First-principles data

Bi2PtO4 [P4/ncc] | r2SCAN+rVV10 | formation energy from the elements -1.09 eV atom⁻¹
TlMg2AlTe4 [I-42m] | r2SCAN+rVV10 | formation energy from the elements -0.70 eV atom⁻¹